DFT results

Formula  Symmetry  Case  Functional  Result
Al2Ni  C2/m, no. 12  -2.25% equibiaxial strain in (001)  PET-OMat-S (machine-learned potential)  strain energy 8.250 meV per atom; average of the two in-plane principal stresses (tension taken as positive) -4.540 GPa
CrCl3  -  sheet, fixed CrBr3 cell  DFT-PBE  maximum site-projected spin moment 2.919 μB